Crystal  Space group  Case  Method  Remark  Result
bare α-quartz SiO2(0001), closed by siloxane bridges  -  band of the C-H stretch of CH3 bonded to N (one mode per cell) at the reacting site after the step Hf(NEtMe)4 → Hf(NEtMe)3* + NEtMe*, supercell cross-section 1.4 nm²  r²SCAN+rVV10  the product may have lower forms  average bond length for the stretching mode 1.103 Å; interatomic force constant along the bond axis, from the Cartesian Hessian 26.7 eV/Å²
amorphous InGaZnO4 generated with a cooling rate of 3 K/ps  -  O atom (bonded to 2 In and 2 Zn; to 2 In and 1 Zn without the defect; 2.98 Å from the defect) at an O vacancy holding one H (charge -1; as H on metal; the missing O was bonded to 1 In, 1 Ga and 2 Zn; nearest metals Ga at 1.2 Å, Ga at 1.7 Å, Ga at 2.8 Å, Zn at 3.0 Å and In at 3.3 Å)  HSE06 on r²SCAN geometries  such values missed their lab check; a learned potential made the glass; it may ionize in a larger cell; metals trap two of the electrons, and in HSE06 such forms are almost never as stable as charge +1  ¹⁷O quadrupolar coupling constant C_Q 2.88 MHz
Ta at the Cu(111)/TiN(111) coincidence interface with Ti-terminated TiN  -  solute coverage 1 atom per 0.66 nm², 4:3 coincidence cell, 30° rotation, TiN strained -2.4% and -2.4%  RPBE  the same calculation in r2SCAN missed its lab check; an idealized interface, with no sites tried inside the TiN; the conductor would break within itself first  solute-induced change in the work of separation per solute atom in the Rice-Wang model, solute on the TiN side after fracture (negative = embrittling) 1.51 eV
decomposition of surface-bound BBr2 to surface-bound BBr and bromine adatom on Mo(321)  -  -  optB88-vdW//rev-vdW-DF2  the same calculation in rev-vdW-DF2 missed its lab check  activation barrier relative to the adsorbed reactant 0.04 eV
gas-phase reaction ReO3Me + H2O → ReO3(OH) + CH4  -  -  ωB97M(2)//PBE0-D3(BJ)  not checked against measurements  molar enthalpy of reaction, Δ_rH_m, at 298 K -50.0 kJ mol⁻¹
the gas-phase reaction HfCl(OH)3 → Hf(OH)3 + Cl  -  -  a collision-limit estimate on r²SCAN-D4//PBE0-D3(BJ)  not checked against measurements  log10 k_∞ (s⁻¹), upper bound, 200 °C -40.4; log10 k_∞ (s⁻¹), upper bound, 300 °C -30.5; log10 k_∞ (s⁻¹), upper bound, 400 °C -23.6
gaseous WOI2  -  name: diiodooxotungsten  ωB97M-V//ωB97X-D3(BJ)  not checked against measurements; probably a little low, as the bonds to iodine come out too short  E(neutral) − E(anion) with both at the neutral equilibrium geometry 2.09 eV; vertical detachment energy of the anion 2.20 eV
wurtzite AlN:Zr with 6.25% cation-site substitution and 2.08% of cation sites vacant for charge compensation  -  (0001) film, ε_xx = ε_yy = 0%, single SQS cell (Al44Zr3N48), single ferroelectric domain  GGA-PBEsol  not checked against measurements  e33 2.20 C/m²; e31 -0.65 C/m²; e15 -0.31 C/m²; e31,f piezoelectric coefficient of a substrate-clamped film -1.49 C/m²
diffusion of subsurface O toward the Al/Rh-terminated RhAl(110) surface  -  5.3 at./nm² of adsorbed O (4 per simulation cell), weakest-bound atom migrating from the deeper (2.15–4.3 Å) to the shallower (≤ 2.15 Å) subsurface region, most stable site in each, others as surface spectators  RPBE on rescaled rev-vdW-DF2 geometries  not checked against measurements  overall energy barrier without zero-point correction 0.22 eV
diamond cubic silicon  -  substitutional Sn neighboring the N interstitial, charge -1, Cs symmetry, local vibrational mode: the 3rd highest of 3, mostly of atoms other than the defect's N  r²SCAN  -  kinetic energy fraction of the mode localized on a Si neighbor at 1.74 Å from the defect N 0.36; kinetic energy fraction of the mode localized on a Si neighbor at 1.76 Å from the defect N 0.28; kinetic energy fraction of the mode localized on a Si neighbor at 1.75 Å from the defect N 0.19
fluorite CoSi2(110) under a thin melt-quenched Al2O3 layer  -  50 atoms/nm² layer, averaged over 2 samples, 120 Å² surface cell  r²SCAN + Boltzmann transport  this method missed its lab check on pure metals; a learned potential made the layer; the bare face reconstructs in this cell  complement of the specularity parameter, 1 - p (0 for specular scattering) 0.788; ⟨Δρ·d⟩ per surface, average over current directions, thick film 13.67 μΩ cm nm; (ρ − ρ_bulk)·d per surface of a thick film, current parallel to [1-10] 14.39 μΩ cm nm; (ρ − ρ_bulk)·d per surface of a thick film, current parallel to [001] 12.97 μΩ cm nm
bimolecular surface step on Al/Ni-terminated NiAl(110) that takes Ni(tmeda)Cl2* + Al(CH3)2Cl* to Ni(tmeda)Cl* + Al(CH3)2Cl2*  -  tmeda: tetramethylethylenediamine  RPBE//rev-vdW-DF2  this method puts whole depositions too far uphill  reaction energy at infinite separation of the adsorbed species -0.81 eV
the aqueous cleavage of the Si-H bond of SiH2(GeH3)-H (a cluster model of SiGe) by F⁻  -  3 further explicit waters, etchant at 1 mol/L, associative path  DLPNO-CCSD(T)/CBS//B3LYP-D4 plus ωB97M-V/SMD solvation  this method missed its lab check  Gibbs free energy of the reactant complex relative to the separated reactants at 25 °C 36.3 kJ mol⁻¹; Gibbs free energy of the first transition state (Si-F bond formation) relative to the separated reactants at 25 °C 59.0 kJ mol⁻¹; G(adduct intermediate) − G(separated reactants) at 25 °C 47.5 kJ mol⁻¹; G_rel of the second TS (Si–H bond rupture with H transfer, 25 °C, zero at the isolated reactants) 124.5 kJ mol⁻¹; ΔG of the product complex vs. separated reactants (25 °C) -23.1 kJ mol⁻¹
wurtzite zinc(II) oxide  P6_3mc, hexagonal  Zn vacancy, ground-state structure at each charge state q  DD-r²SCAN  not checked against measurements  lowest eigenvalue of the elastic dipole tensor in charge state 0 (positive for lattice expansion) 3.8 eV; P_2 (q = 0), elastic dipole tensor eigenvalue with P_1 ≤ P_2 ≤ P_3 (positive for expansion) 4.6 eV; elastic dipole tensor, max. principal value (q = 0, > 0 for expansion) 4.8 eV
Si–N bond-breaking reaction between OH⁻ and a cluster mimicking silicon nitride (Si(NH2)2(OH)-NH2) under aqueous conditions  -  associative pathway, 3 additional explicit waters, etchant concentration 1 mol/L  ωB97M-V/C-PCM//B3LYP-D4  this method missed its lab check; ωB97M-V's Si-N barriers are far below those from measured etch rates  maximum Gibbs energy rise from the reactants or any minimum to a later transition state at 25 °C 71.1 kJ mol⁻¹; common logarithm of the transition-state theory (TST) rate per bond per second in 1 molar etchant at 25 °C 0.3
2-atom Ru cluster on the hydroxylated α-Al2O3(0001) surface (bridging OH density 15.3 nm⁻²)  -  adsorption only, no surface reaction  rev-vdW-DF2  the same calculation in r2SCAN+rVV10 missed its lab check  energy of the heaped or upright form less the flat-lying form -0.38 eV
Ge-Sn bond oxidation in GeSn (modeled as a GeH2(OH)-SnH3 cluster) by peracetic acid (PAA) in aqueous solution  -  one-step oxidation pathway at c_etchant = 1 M, model with 3 additional explicit H₂O  ωB97M-V/SMD//B3LYP-D4  this method missed its lab check  Gibbs free energy of the reactant complex relative to the separated reactants at 25 °C 15.4 kJ mol⁻¹; ΔG of the product complex vs. separated reactants (25 °C) -372.2 kJ mol⁻¹
gaseous RuMe3  -  name: trimethylruthenium  ωB97M-V//ωB97X-D3(BJ)  -  spin multiplicity of the ground state 2
RuO adsorbed on the Ru(10-11) surface  -  -  rev-vdW-DF2  -  net charge of the adsorbed species by Bader analysis -0.58 e; work function shift on adsorption at 1 adsorbate per 0.93 nm² -0.14 eV; highest adsorbate normal-mode frequency (harmonic approximation) 535 cm-1
aqueous ligand substitution [B(OH)4]⁻ + C2H4O2 → [B(C2H3O2)(OH)3]⁻ + H2O  -  ligand, in any protonation state: acetate  ωB97M-V/SMD//B3LYP-D4 with no outer waters  not checked against measurements, and ωB97M-V/SMD's mean absolute error on binding constants is 8.1 log units  logarithmic equilibrium constant log K at 25 °C 3.2; Δ_rG° at 25 °C -18.1 kJ mol⁻¹
NaHg2  P6/mmm  r2SCAN structure  LAK  the lattice has imaginary phonons at 295 K in one or more functionals  ballistic conductance per unit area across the (0001) plane 0.651 ×10¹⁵ S/m²; ballistic conductance per unit area across the (10-10) plane 0.513 ×10¹⁵ S/m²; ballistic conductance per unit area across the (11-20) plane 0.512 ×10¹⁵ S/m²; ballistic conductance per unit area across the (10-11) plane 0.583 ×10¹⁵ S/m²
gas-phase dissociative ionization e⁻ + GaH2(NMe3) → GaH2 + NMe3⁺ + 2 e⁻  -  -  B2GP-PLYP-D3(BJ)//ωB97X-D3(BJ)  not checked against measurements  0 K thermochemical threshold energy 8.69 eV
transformation of SiF3(OSiH3) + H3PO4 into SiF3(OP(O)(OH)2) + SiH3(OH) with H2O as the solvent  -  pure water as a continuum only, non-dissociated solutes at 1 mol/L  DLPNO-CCSD(T)/CBS//B3LYP-D4 plus ωB97M-V/SMD solvation  checked against only a few measurements  ΔG_rxn at 25 °C 26.6 kJ mol⁻¹
monoclinic HfO2(010) slab contacted on both sides by TiN(001), with a surplus of 3.7 O atoms nm⁻²  -  O atom (bonded to 1 Mg at 1.96 Å and 2 Hf at 1.96 to 2.06 Å; bonded to the added Mg; 4.2 Å into the monoclinic HfO2(010) from the electrode's outer plane) at Mg on Hf's site (3.2 Å into the monoclinic HfO2(010) from the electrode's outer plane) in a stack  r²SCAN ΔSCF  atoms' shifts narrowly missed their lab check; one small model of the interface; the oxide's binding energies are probably too high  oxygen 1s photoelectron binding energy E_b below the Fermi level, calibrated to one experimental reference line 530.09 eV
clean rutile TiO2(110) surface  -  1.15 nm^2 surface supercell  HSE06//r²SCAN+rVV10  sensitive to the slab's thickness  E_VBM − E_vac for the upper half of the slab -8.65 eV; E_CBM − E_vac for the slab's top half -4.87 eV
gaseous GeMeF2  -  name: difluoro(methyl)germanium  binary-encounter-Bethe (BEB) theory on Hartree-Fock orbitals with an ωB97M-V threshold  not checked against measurements  Maxwell-averaged electron ionisation rate coefficient ⟨σv⟩ at T_e = 2 eV 1.1e-16 m³/s; Maxwell-averaged electron ionisation rate coefficient ⟨σv⟩ at T_e = 3 eV 8.7e-16 m³/s; Maxwell-averaged electron ionisation rate coefficient ⟨σv⟩ at T_e = 5 eV 6.3e-15 m³/s; Maxwell-averaged electron ionisation rate coefficient ⟨σv⟩ at T_e = 10 eV 3.9e-14 m³/s
tetragonal ordered Ge0.25Si0.75  P-4m2, tetragonal  Ru interstitial, alloy with ordered site occupancies  r²SCAN  the spin is unsure; a lower state may be missing  unpaired electron count at charge +1 1; unpaired electron count at charge 0 2; m_loc(Ru), q = +1, PAW-sphere projection 0.60 μ_B; m_loc(Ru), q = 0, PAW-sphere projection 1.09 μ_B
isolated Ta⁰–Ta⁰ atom pair  -  lowest-lying state found, unrestricted orbitals  scalar-relativistic r²SCAN  -  number of unpaired electrons (n_α − n_β) at r = 0.4 Å 2; number of unpaired electrons (n_α − n_β) at r = 0.45 Å 2; number of unpaired electrons (n_α − n_β) at r = 0.6 Å 0.00; number of unpaired electrons (n_α − n_β) at r = 0.7 Å 0.00; number of unpaired electrons (n_α − n_β) at r = 0.8 Å 0.00; number of unpaired electrons (n_α − n_β) at r = 0.9 Å 0.00
cubic ruthenium aluminide (RuAl)  Pm-3m, cubic  Ru vacancy  PBEsol + dilute-defect thermodynamics  not checked against measurements  effective energy of formation of the defect at low temperature, stoichiometric crystal 1.57 eV
an intermediate of the gas-phase oxidative addition Ru(cod)(CO)2 + H2 → RuH2(cod)(CO)2  -  singlet, with both the old and the new bonds; cod: 1,5-cyclooctadiene  PW6B95-D3(BJ)//ωB97X-D3(BJ)  not checked against measurements  H − H(separated reactants) at 298 K -39.7 kJ mol⁻¹
substrate-free SnO2 film (tetragonal rutile, P42/mnm) with (001) orientation and 7 layers of cations  -  unpassivated  r²SCAN on r²SCAN+rVV10 geometries  not checked against measurements  surface energy per unit area (mean of both faces) 2.17 J/m^2; energy above the bulk P42/mnm rutile phase 871.2 meV per cation; absolute value of the vacuum-level discontinuity across the film 0.01 eV
bixbyite indium sesquioxide  Ia-3, cubic  substitutional Zn impurity at the In site neighboring the H interstitial, charge 0, on the In site with 6 O at 2.13 to 2.23 Å, atom: In with 6 O at 2.12 to 2.50 Å, 3.4 Å from the defect  PBEsol ΔSCF on r²SCAN geometries  such values missed their lab check, which had only other elements  In 3d core-level shift relative to the same site in the perfect crystal 0.22 eV; In 3d core-level shift with respect to the site-averaged pristine bulk value 0.23 eV